Calculated properties

| crystal | space group | system | functional | remark | result |
|---|---|---|---|---|---|
| the aqueous cleavage of the Si-O bond of Si(OH)2-O in the ring Si(OH)2O(SiH2O) (a cluster model of strained SiO2) by HO2⁻ (keeping its O-O bond) | - | 3 further explicit waters, etchant at 1 mol/L, associative path | r2SCAN-D4/SMD//B3LYP-D4 | this method missed its lab check | Gibbs free energy of association of the separated reactants into the reactant complex at 25 °C -29.0 kJ/mol; free energy of the Si–O bond-forming transition state TS1 relative to the isolated reactants at 25 °C 2.4 kJ/mol; ΔG(separated reactants → intermediate adduct) at 25 °C -50.6 kJ/mol; Gibbs free energy of TS2 (Si–O bond cleavage) relative to the separated reactants at 25 °C -45.6 kJ/mol; ΔG of the product complex vs. separated reactants (25 °C) -104.8 kJ/mol |
| m-HfO₂(-111) surface, adsorbate-free | - | reaction H2S → SH* + H* (dissociative adsorption), simulation box cross-sectional area: 1.31 nm2 | r2SCAN+rVV10 | - | change in the outward cell dipole on forming the adsorbed products, relative to the surface before the step -0.29 e Å |
| Ge(100)-(2×1), with one H on each dimer atom | - | etch step (*Ge)2(*GeH)GeF + HF(g) + NH3(g) → (*Ge)2GeF2 + *GeH2 + NH3(g) (HF breaking the Ge-Ge dimer bond, with NH3 as the proton's relay), 1.28 nm² cell | r2SCAN+rVV10 | not checked against measurements | E_coads (both molecules before reaction, negative when bound) -1.26 eV |
| OH-terminated amorphous SiO₂ (4.1 OH/nm²) | - | reaction O-H* + O-AlBr2* → (O)2AlBr* + HBr (later ligand exchange; following O-H* + AlBr3 → O-AlBr2* + HBr; the grafted Al is bonded to one O and one OH of the surface), slab model with a 1.45 nm² lateral cell | RPBE//r2SCAN+rVV10 | not checked against measurements; one patch of a glass that a learned potential made; other bonds change too | reaction energy to the separated products 1.30 eV; surface reaction energy excluding product desorption 0.95 eV; desorption energy of the gaseous product 0.35 eV |
| wurtzite AlN | P63mc | Mo on Al's site, net spin 3 μB at charge 0 and 4 μB at charge -1, in a metastable form at charge 0 | DD-r2SCAN | the carrier changes its orbital on the way; such barriers missed their lab check, and real ones can be far lower | classical barrier for electron capture at charge state 0 (configuration-coordinate diagram) 0.58 eV; Marcus-theory energy barrier to electron capture, initial charge 0 0.41 eV |
| threefold-coordinated Si site (two Si neighbors, one O neighbor) with S added to its dangling bond near the HfO₂/Si(001) boundary | - | 0.5 Å deep in Si, interface 1, top HfO₂/Si(001) interface | HSE | one site in one model; a metastable level; a lower structure may be missing; the passivant also bonds to other atoms; the defect moves or rebonds away from this site; this method missed its lab check | +1/0 CTL with respect to the VBM of Si 0.42 eV |
| Ti(OiPr)4 adsorbed on hydroxylated bixbyite In2O3(111), with 3.4 bridging OH per nm² | - | associative (non-dissociative) adsorption at 0.56 nm⁻² | ωB97M-V//r2SCAN+rVV10 | not checked against measurements | adsorption energy E_ads (negative = exothermic) -2.62 eV |
| cubic MgO | Fm-3m | complex of a fluorine-on-oxygen substitution and a titanium-on-magnesium substitution (FO–TiMg), charge +1, spin 1, about C4v symmetry, nucleus: Ti with 5 O at 2.13 to 2.16 Å and 1 F at 2.24 Å, part of the defect and with the most spin | HSE | - | integrated spin magnetization in the atom's Voronoi volume 1.683 electrons; s contribution to the site's PAW-sphere spin magnetisation 0.009 electrons; atomic p spin population ρp (PAW sphere) 0.010 electrons; d-orbital spin population in the atom's PAW sphere 1.596 electrons |
| cubic Fe | Im-3m | cleavage fracture along a (100) sheet of H_i defects, H areal density 3.22 nm⁻², i.e. 1 per 4 in-plane primitive cells, uncharged cell, interlayer spacing 1.39 Å at the cut | GGA-PBEsol | - | change in relaxed cleavage energy per hydrogen atom (energy of segregation from the crystal to the cleaved surface, negative means embrittlement) -0.81 eV; relative change in relaxed work of separation with respect to the pure crystal -6.7 % |
| reaction W(CH₃)₆(g) + Si₂H₆(g) → W(SiH₃)(CH₃)₅(g) + SiH₃CH₃(g) | - | - | transition-state theory with Eckart tunneling on PW6B95-D3(BJ)//ωB97X-D3(BJ) | not checked against measurements; part of the path wasn't followed, so the barrier may be higher | log10(k∞/cm³ molecule⁻¹ s⁻¹) at 100 °C -32.6; log10(k∞/cm³ molecule⁻¹ s⁻¹) at 200 °C -29.3; log10(k∞/cm³ molecule⁻¹ s⁻¹) at 300 °C -27.2; log10(k∞/cm³ molecule⁻¹ s⁻¹) at 400 °C -25.7 |
| gaseous GeMeF2 | - | name: difluoro(methyl)germanium | binary-encounter-Bethe (BEB) theory on G0W0 levels//ωB97X-D3(BJ) | not checked against measurements | ⟨σ_ion v⟩ for Maxwellian electrons at kT_e = 2 eV 1e-16 m³/s; ⟨σ_ion v⟩ for Maxwellian electrons at kT_e = 3 eV 9.6e-16 m³/s; ⟨σ_ion v⟩ for Maxwellian electrons at kT_e = 5 eV 7.5e-15 m³/s; ⟨σ_ion v⟩ for Maxwellian electrons at kT_e = 10 eV 4.6e-14 m³/s |
| the gas-phase ligand exchange MoF5 + SiH(CH3)3 → MoHF4 + SiF(CH3)3 | - | - | r2SCAN-D4//ωB97X-D3(BJ) (ωB97X-V for some structures) | not checked against measurements | activation enthalpy ΔH‡ at 298 K for the doublet pathway from isolated reactants 4.6 kJ/mol |
| oxidation of the Ge-Si bond of Ge(OH)₃-SiH₃, a molecular model of SiGe, by CH₃C(O)OOH with HF in aqueous solution | - | 3 additional explicit water molecules, 1 M preassociated etchant, stepwise oxidation | r2SCAN-D4/SMD//B3LYP-D4 | this method missed its lab check | G_rel of the 4th TS (Ge–Si bond-breaking step, 25 °C, separated reactants as reference) 43.3 kJ/mol; Gibbs energy of the fourth intermediate relative to the separated reactants (with the bond broken and nothing in its place, 25 °C) -16.6 kJ/mol; Gibbs energy of the fifth intermediate relative to the separated reactants (with the bond broken and nothing in its place, 25 °C) -8.5 kJ/mol; Gibbs energy of the sixth intermediate relative to the separated reactants (with the bond broken and nothing in its place, 25 °C) -10.5 kJ/mol; Gibbs energy of the seventh intermediate relative to the separated reactants (with the bond broken and nothing in its place, 25 °C) 5.6 kJ/mol; Gibbs energy of the eighth intermediate relative to the separated reactants (with the bond broken and nothing in its place, 25 °C) -0.3 kJ/mol |
| Si0.5Ge0.5(100), with OH on each dimer's Si and H on its Ge, on alternate sides of the row | - | etch step (*GeH)(*Si)2Si(OH) + HF(g) → (*GeH)(*Si)2SiF + H2O(g) (HF replacing OH), at the Si that starts bonded to O at 1.66, Si at 2.35, Si at 2.36 and Ge at 2.47 Å, whose 1.66 Å bond breaks, 1.22 nm² cell | transition-state theory on r2SCAN+rVV10 | this method missed its lab check on barriers; one random arrangement of the alloy | decadic logarithm of the barrier-crossing frequency per vacant site in s⁻¹ from the gas at 1 Torr and 250 °C -2.2; decadic logarithm of the barrier-crossing frequency per vacant site in s⁻¹ from the gas at 1 Torr and 600 °C -0.4; log10 of the rate constant in s⁻¹ for passage from the adsorbed state through the TS at 25 °C -6.7; log10 of the rate constant in s⁻¹ for passage from the adsorbed state through the TS at 250 °C 1.3; log10 of the rate constant in s⁻¹ for passage from the adsorbed state through the TS at 600 °C 5.6 |
| 4H-SiC | P63mc | Ru on Si's site, 4H polytype, charge -1, spin 1/2, on the hexagonal site of Si, about Cs symmetry, nucleus: C with 4 Si at 1.88 to 1.90 Å, 4.77 Å from the atom with the most spin, mean of 2 alike | PBEsol on HSE06 geometries | - | isotropic ¹³C hyperfine coupling constant 21.2 MHz; b(¹³C) (where A∥ = a + 2b) 1.83 MHz; integrated spin magnetization in the atom's Voronoi volume 0.020 electrons |
| deprotonation of [Al(C₂H₄NO₂)(H₂O)₄]²⁺ in water to give [Al(C₂H₄NO₂)(OH)(H₂O)₃]⁺ and H⁺ | - | ligand, in any protonation state: glycinate | ωB97M-V/C-PCM//B3LYP-D4 with no outer waters and a literature proton hydration energy | the same calculation in ωB97M-V/SMD missed its lab check | pK_a at 25 °C -6.0 |
| wurtzite-phase ZnO(10-10), clean | - | band of the symmetric Hf-O stretch of O bonded to Hf and three Zn (mixed with the Zn-O stretch of O bonded to Hf and three Zn; one mode per cell) at the reacting site after the step HfCl4 → HfCl3* + Cl*, computational cell 1.3 nm² in area | rev-vdW-DF2 | the product may have lower forms | bond length averaged over the stretching bonds 2.022 Å |
| Ga-Zn-O in the amorphous phase (Ga:Zn at. ratio 1:5) | - | O atom (neighbours Ga at 1.83 Å (which has 4 O), Zn at 1.94 Å (4 O), Zn at 1.98 Å (5 O)), defect-free, melt-quenched sample 5, broadened by 1 eV, energy scale aligned to the experimental peak of ZnO | LAK with a full core hole on r2SCAN geometries | not checked against measurements; a learned potential made the glass | absolute height of the 1st of 3 peaks in the oxygen K-edge absorption spectrum 1.04 Mb; oxygen K-edge photoabsorption cross section at peak 2 of 3 0.43 Mb; σ_peak (O K-edge XAS, peak 3 of 3) 0.39 Mb |
| single bismuth atom supported on bare α-Al₂O₃(0001) | - | - | transition-state theory on PBEsol with r2SCAN+rVV10's prefactor | the same calculation in r2SCAN+rVV10 missed its lab check on barriers | surface-diffusion hop rate per path, lowest-barrier direction, 25 °C 180000 s⁻¹; surface-diffusion hop rate per path, lowest-barrier direction, 100 °C 4.2e+06 s⁻¹; surface-diffusion hop rate per path, lowest-barrier direction, 250 °C 1.5e+08 s⁻¹; surface-diffusion hop rate per path, lowest-barrier direction, 400 °C 1.1e+09 s⁻¹ |
| ZrSiO4 | I41/amd | P on Si's site next to a vacancy of O, in its lowest form at each charge | HSE | the spin is unsure; not checked against measurements | ΔV_rel (q = -1, EF = EV) -1.0 Å^3; charge-state -1 relaxation volume, Fermi level pinned to the conduction band edge -5.4 Å^3; strain derivative of the defect formation energy, dE_f/dε, for biaxial tension in the (001) plane, q = -1, EF at the VBM 54 meV/%; lowest slope of formation energy vs. tensile strain among defect orientations, uniaxial stress along [100], charge -1, Fermi level at the valence band maximum 16 meV/%; maximum strain derivative of the defect formation energy over orientations, uniaxial tension along [100], charge state -1, Fermi level at the VBM 36 meV/% |
| Al(CH₃) adlayer on Al-terminated Ni₂Al₃(10-11) | - | slab area 1.21 × 10⁻¹⁴ cm² per cell | r2SCAN+rVV10//rev-vdW-DF2 | not checked against measurements; at best metastable in rev-vdW-DF2; a forced packing, past saturation | integral formation energy per adsorbate at 11.6 nm⁻², Al(s)/CH₄(g)/H₂(g) references 0.68 eV |
| reaction Ni(acac)* → Ni* + acac* on Al-terminated NiAl(100) | - | acac: acetylacetonate | r2SCAN+rVV10//rev-vdW-DF2 | the same calculation in rev-vdW-DF2 missed its lab check; the saddle is mainly another motion than the bond's breaking | activation barrier relative to the adsorbed reactant 0.27 eV |
| H₂ adsorbed on a (110) molybdenum surface already carrying 1.7 acetylacetonate groups per square nanometer | - | 1.75 nm² cell, acac: acetylacetonate | optB88-vdW//rev-vdW-DF2 | the same calculation in rev-vdW-DF2 missed its lab check on clean surfaces; the search may have missed a lower arrangement of the layer | E_ads (negative if bound) -0.37 eV |
| Ga-Zn-O in the amorphous phase (Ga:Zn at. ratio 2:1) | - | Ga atom (neighbours O at 1.84, 1.86 and 1.87 Å; H at 1.60 Å; nearest metal Zn at 3.06 Å; 1.6 Å from the defect) at an O vacancy holding one H (charge 0; as H on metal; the missing O was bonded to 2 Ga and 1 Zn; nearest metals Ga at 1.8 Å, Ga at 2.0 Å, Zn at 2.4 Å, Ga at 3.6 Å and Ga at 3.6 Å) | r²SCAN | a learned potential made the glass; it may ionize in a larger cell; this form is never the stable one in HSE06 | atomic s spin population ρs in the PAW sphere 0.035 electrons; p-electron spin moment of the atom within its PAW sphere 0.032 electrons; d-projected spin population within the atomic PAW sphere 0.002 electrons |
| interstitial O near the Al₂O₃/Al₀.₂₅Ga₀.₇₅N(0001) interface | - | 5.9 Å into the Al0.25Ga0.75N from interface 1, the Ga face, (0001), of Al0.25Ga0.75N against Al2O3, bonded to 1 Al + 3 Ga at charge +2, bonded to 1 Al + 2 Ga at charge -2 | HISS | one site in one model; a metastable level in HSE06; the same calculation in HSE06 missed its lab check | trap energy ET − EV for the 0/-1 transition, with respect to the Al₀.₂₅Ga₀.₇₅N valence band 4.02 eV |
| the reaction Ru(C2H5)Cp(CO)2* → Ru(C2H5)(CO)2* + (Cp)* on Ru(10-15) precovered with 4.1 C2H5 per nm² | - | 1.69 nm² cell | r2SCAN+rVV10//rev-vdW-DF2 | the same calculation in rev-vdW-DF2 missed its lab check on clean surfaces' barriers; the barrier may be far too high, as the path may not begin at the reactant's lowest pose; the saddle has no imaginary mode on a rigid slab; DFT didn't follow the whole path; it binds differently on the clean surface; the clean surface's value is doubtful | ETS(covered) − ETS(clean), both relative to the gas phase 2.02 eV |
| Ru(CH₃)F₄ adsorbed on the Al/Ru termination of RuAl(110) | - | - | rev-vdW-DF2 | some starts fell apart, so it may be short-lived | net Bader charge of the adsorbate -2.16 e; change in work function due to adsorption of one adsorbate per 1.01 nm² 0.06 eV; highest unscaled harmonic adsorbate frequency ω_max 3074 1/cm |
| V_O near the interfaces of SiO₂ on polar-terminated GaN | - | 1.1 Å into the amorphous SiO2 from interface 2, the N face, (000-1), of GaN against SiO2, total charge 0, reaction: Si-Si + H2O → Si-OH + H-Si | r²SCAN | one path at one site in one model; an end point may not be fully relaxed; the path dips below its end; not checked against measurements | final-state energy, EFS, with the bare neutral site and H₂O in the gas phase as the energy zero 0.06 eV |
| gaseous Nb(NtBu)F2 | - | name: (tert-butylimido)difluoroniobium | binary-encounter-Bethe (BEB) theory on G0W0 levels//ωB97X-D3(BJ) | not checked against measurements | ⟨σ_ion v⟩ for Maxwellian electrons at kT_e = 2 eV 4.9e-16 m³/s; ⟨σ_ion v⟩ for Maxwellian electrons at kT_e = 3 eV 3.8e-15 m³/s; ⟨σ_ion v⟩ for Maxwellian electrons at kT_e = 5 eV 2.5e-14 m³/s; ⟨σ_ion v⟩ for Maxwellian electrons at kT_e = 10 eV 1.3e-13 m³/s |
| pristine W(110) | - | band of the Ru-C stretch of C bonded to O, Ru and two W (the lower in wavenumber of 2 such; one mode per cell) at the reacting site after the step Ru(dmbd)(CO)3 → Ru(dmbd)(CO)2* + CO* (dmbd = 2,3-dimethylbutadiene), computational cell 1.1 nm² in area | GGA-PBEsol | not checked against measurements; the product may have lower forms | infrared intensity per cell for polarization perpendicular to the surface 0.7 km/mol |
| amorphous 1:4:1 indium-gallium-zinc oxide | - | O atom (bonded to 2 Ga and 1 Zn at 1.83 to 1.99 Å) (the lower in coupling of 2 such), no defects, quench #7 | r²SCAN | such values missed their lab check; a learned potential made the glass | C_Q(¹⁷O) 5.22 MHz; electric field gradient asymmetry parameter 0.59 |
| the reaction Ti(N(CH3)2)2Cl* → Ti(N(CH3)2)2* + Cl* on Si/Ti-terminated Ti5Si3(0001) | - | - | harmonic transition-state theory on r2SCAN+rVV10//rev-vdW-DF2 | the same calculation in rev-vdW-DF2 missed its lab check on barriers; run without spin, with rev-vdW-DF2's change with spin added; the program warned about an electronic state | log10 of the forward rate coefficient in s⁻¹ at 200 °C 7.5; log10 of the forward rate coefficient in s⁻¹ at 300 °C 8.5; log10 of the forward rate coefficient in s⁻¹ at 400 °C 9.1; log10 of the reverse rate coefficient in s⁻¹ per surface site at 300 °C, for unit coverages of the reacting species 4.5 |